Simulation summary

When Cs5Pb2S4 (C2/m) is calculated with r²SCAN+rVV10, the volume-normalised absorption cross-section of a small spherical particle in water over 400–700 nm is 6.5 μm²/μm³ and the volume-normalised absorption cross-section of a small spherical particle in water over 700–1350 nm is 2.6 μm²/μm³.